Computed values

1. gaseous Sb(NCO)3, name: tris(isocyanato)antimony: ωB97X-D3(BJ) zero point energy (ZPE) 1.097 eV
2. gaseous CrO2(NEtMe)2, name: bis(ethylmethylamido)dioxochromium: ωB97X-D3(BJ) zero point energy (ZPE) 6.277 eV
3. gaseous NbF5(SMe2)⁺, doublet, in loosely held pieces, cation of: (dimethyl sulfide)pentafluoroniobium: ωB97X-D3(BJ) zero point energy (ZPE) 2.390 eV
4. gaseous Y(OH)(OEt)2⁺, doublet, cation of: diethoxo(hydroxo)yttrium: ωB97X-D3(BJ) zero point energy (ZPE) 4.090 eV